Q: What does transition-state theory on rev-vdW-DF2//r2SCAN+rVV10 give for the reaction RuO4 → RuO4* (between the inhibitors) at a full inhibitor layer of benzotriazole (bound by benzotriazole → C6H4N3* + ½ H2; 4.7 per nm²), less one molecule per cell, on bare copper(111) (1.48 nm² surface unit cell, gas-phase pressure of 10 Pa) (remark: not checked against measurements; from a constrained structure, not a true saddle; the adsorbed precursor is ionized, so this holds only at about one per cell; the inhibitors move aside, over an unknown barrier; the top may be a constrained point on the way into the layer; with estimated vibrations)?
A: The log10(net TOF / s⁻¹) at 150 °C, without competing reactions is 2.0, the log10(net TOF / s⁻¹) at 250 °C, without competing reactions is 1.7 and the log10(net TOF / s⁻¹) at 350 °C, without competing reactions is 1.6.

Task: estimate the transition-state theory on HSE06-D3(BJ)//r2SCAN+rVV10 result for the reaction Ru(C6H6)(chd) → Ru(C6H6)* + chd (Ru(C6H6)(chd) = (benzene)(1,3-cyclohexadiene)ruthenium) at a full inhibitor layer of acetylacetone (enol) (bound by Hacac + NH2* → C5H7O2* + NH3; 3.4 per nm²), less one molecule per cell, on amorphous Si₃N₄ with 4.3 NH₂ and 4.3 NH per 100 Å² of surface (1.16 nm² surface unit cell, gas-phase pressure of 10 Pa) (remark: not checked against measurements; a spectator ligand has slipped on or left its metal; from a constrained structure, not a true saddle; its edge-sharing tetrahedra may be unusually reactive; one patch of a glass that a learned potential made; the slab has a lower form; the true top may be higher; with estimated vibrations).
Answer: log10(net TOF / s⁻¹) at 150 °C, without competing reactions -36.4, log10(net TOF / s⁻¹) at 250 °C, without competing reactions -29.6 and log10(net TOF / s⁻¹) at 350 °C, without competing reactions -25.0

Q: What does rev-vdW-DF2 give for the band of the torsion of OH bonded to Si (one mode per cell) at the reacting site before the step O-H* + Hf(NEtMe)4 → O-Hf(NEtMe)3* + HNEtMe on OH-terminated amorphous SiO₂ (4.1 OH nm⁻²) (cell area 1.5 nm²) (remark: not checked against measurements; one small patch, and a learned potential made the glass; less sure, as it couples to atoms that were held)?
A: The out-of-plane IR intensity per cell is 18 km/mol.

Task: estimate the B2GP-PLYP-D3(BJ)//ωB97X-D3(BJ) result for the gas-phase dissociative electron attachment e⁻ + iPrOH → (CH3)2COH + H⁻ (parent molecule: isopropanol) (remark: not checked against measurements).
Answer: thermochemical threshold Eth(0 K) 3.36 eV

Q: What does harmonic transition-state theory on rev-vdW-DF2 give for NH₂NH(ads) → NH₂N(ads) + H(ads) on TiN(100) with mixed N/Ti termination (remark: this method missed its lab check on barriers)?
A: The lg(k_fwd/s⁻¹) at 200 °C is -2.5, the lg(k_fwd/s⁻¹) at 300 °C is 0.1, the lg(k_fwd/s⁻¹) at 400 °C is 1.9 and the log10 of the site-normalized backward rate constant in s⁻¹ at unit coverages, 300 °C is 9.3.

Q: What does PBEsol + Boltzmann transport with a constant relaxation time give for ordered PtCd₀.₅Zn₀.₅ (space group P4/mmm) (DFT-r2SCAN optimised crystal structure) (remark: the same calculation in r2SCAN missed its lab check on Hall coefficients for a constant mean free path)?
A: The normal Hall coefficient at 295 K (low field along a, negative for n-type conduction) is 0.149 ×10⁻¹⁰ m³/C, the low-field ordinary Hall coeff. (295 K, B ∥ c, n-type negative) is 1.39 ×10⁻¹⁰ m³/C and the orientationally averaged weak-field ordinary Hall coefficient at 295 K is 0.562 ×10⁻¹⁰ m³/C.

Task: estimate the r2SCAN+rVV10 result for a free-standing (101) film of 6 cation layers cut from tetragonal (P42/nmc) HfO2 (indexed on a 3.6 × 3.6 × 5.2 Å cell, with 2 H2O taken up on each face per 45 Å² cell) (remark: not checked against measurements; sensitive to the arrangement of H).
Answer: ⟨d(OH–cation)⟩ for OH shared by 2 cations (lower-vacuum-level surface) 2.12 Å and average Bader charge of OH bonded to 2 cations on the surface with the lower vacuum level -0.68 e

Q: What does LAK on r2SCAN geometries give for an O atom (neighbours Zn at 2.00 Å (which has 4 O), Zn at 2.05 Å (4 O), In at 2.11 Å (5 O), In at 2.20 Å (5 O); 2.52 Å from the defect) at interstitial H (charge 0; as H on metal; nearest metals Zn at 1.9 Å, In at 2.1 Å, In at 2.4 Å, Zn at 2.8 Å and In at 3.3 Å) in amorphous In-Ga-Zn oxide (In:Ga:Zn = 3:1:2) (remark: a learned potential made the glass; the structure isn't a minimum in HSE06; this form is never the stable one in HSE06)?
A: The ¹⁷O a_iso is -29.3 MHz, the smallest-magnitude ¹⁷O A-tensor principal component is -12.0 MHz, the principal ¹⁷O HFCC (middle in magnitude) is -12.3 MHz and the principal ¹⁷O HFCC (largest in magnitude) is -63.7 MHz.